gas-phase dissociation TeH(OtBu) → Te(OtBu) + H by CCSD(T)//ωB97X-D3(BJ) (remark: not checked against measurements) => BDE at 0 K 2.61 eV
clean (110) surface of GaAs, surface Ga atom (bonded to 3 As, and to O of the adsorbate; 0.4 Å below the adsorbate-free surface's top heavy atom; one of 3 alike) beside reacted N2O (split into N2 (with no bond to the surface) and O (on Ga)), θ = 0.74 nm⁻² by r²SCAN ΔSCF on r²SCAN+rVV10 geometries (remark: its lab check passed, but had no case like this; other products may be lower) => XPS chemical shift of Ga 2p3/2 from the substrate component 0.02 eV, Ga 2p3/2 initial-state shift vs. the substrate line -0.34 eV, relaxation contribution to the Ga 2p3/2 chemical shift with respect to the substrate peak 0.36 eV